Simulation summary

With SevenNet-l3i5 (machine-learned potential), we obtain for AgMn2InTe4 (silver manganese indium telluride) in I-42m a formation energy per atom of -0.22 eV/atom.
With r2SCAN+D3(BJ), we obtain for TiMoS3Se in P3m1 a formation energy per atom of -1.16 eV/atom.
Calculations on HfZrSnSe6 (hafnium zirconium tin selenide) in P312 with rVV10 yield a formation energy per atom of -0.91 eV/atom.
Calculations on MgHg3O4 in Cmcm with PBEsol yield a formation energy per atom of -0.82 eV/atom.
Calculations on RuCuAl2 intermetallic in Cmme with PBEsol yield a formation energy per atom of -0.49 eV/atom.
With r2SCAN, we obtain for CsPbAlCl6 (cesium lead aluminum chloride) in P312 a formation energy per atom of -1.77 eV/atom.
With GAM, we obtain for BiSbSTeSe in Cm (remark: doubtful: it includes the strain energy of another functional's geometry) a formation energy per atom of -0.13 eV/atom.
Calculations on Hf2ZrCuN in P4/mmm with HSE06 yield a formation energy per atom of -0.72 eV/atom.
With LDA, we obtain for Ti2S4Br3Cl in P1 a formation energy per atom of -1.42 eV/atom.
With MACE-MPA-0 (machine-learned potential), we obtain for SrAgZn2In intermetallic in Imm2 a formation energy per atom of -0.25 eV/atom.
With r2SCAN-L, we obtain for MgHf2C (magnesium hafnium carbide) in R3m (remark: doubtful: it includes the strain energy of another functional's geometry) a formation energy per atom of -0.53 eV/atom.
Calculations on Mg3Zn3Se4Te2 in P3m1 with PBEsol yield a formation energy per atom of -0.83 eV/atom.